Within r2SCAN+rVV10 with HSE06 band edges, Pnma SrH2(100) on Pmc21 AlGaN2(100) [wurtzite (11-20)] is found to have a valence band offset of SrH$_2$ with respect to AlGaN$_2$ of -0.376 eV and a conduction band offset of SrH$_2$ with respect to AlGaN$_2$ of -0.555 eV.